Compound & Space group & Case & Theory & Result \\
\hline
tetragonal KLiTe & P4/nmm, No. 129 & - & rev-vdW-DF2 & formation energy -1.11 eV per atom \\
tetragonal MgNiIn$_{4}$ & P4/mmm, No. 123 & (101) face, no spin & r2SCAN+rVV10 & surface energy 0.86 J/m² \\
monoclinic Ba$_{2}$Tl$_{3}$Sn & Cm, No. 8 & - & r²SCAN & bulk modulus 30 GPa \\
NaCaP & F-43m & - & r2SCAN0 & formation energy -1.02 eV per atom \\
tetragonal Ag$_{2}$BeSnSe$_{4}$ & I$\bar{4}$2m, No. 121 & - & r2SCAN+rVV10 & density 5.68 g/cm³; energy above competing phases 54 meV/atom; cohesive energy 3.46 eV/atom \\
tetragonal Cr$_{5}$SiB$_{2}$ & I4/mcm, No. 140 & (103) face & r²SCAN & surface energy 2.68 J/m² \\
tetragonal Sc$_{4}$CoRu$_{3}$ & I4/mmm, No. 139 & - & r²SCAN & magnetic moment 0.00 μB per atom \\
hexagonal SmCuAl & P$\bar{6}$2m, No. 189 & - & GGA-PBEsol & density 6.93 g/cm³; energy above competing phases -31 meV/atom; states at Fermi level 0.70 per eV per atom \\